Calculations on orthorhombic NP2V5 (Pbam) with anisotropic Eliashberg theory in r²SCAN yield an anisotropic Eliashberg Tc with the r2SCAN functional (incl. SOC correction, if any) of 2.1 K.